Computed values

| compound | symmetry | theory | magnetisation [T] | spin polarisation at Fermi level [%] |
|---|---|---|---|---|
| HfCoIn | P-62m | r2SCAN meta-GGA | 0.074 | -19 |
| Fe₃NiSi₄ | R3 | r2SCAN meta-GGA | 0.29 | -51 |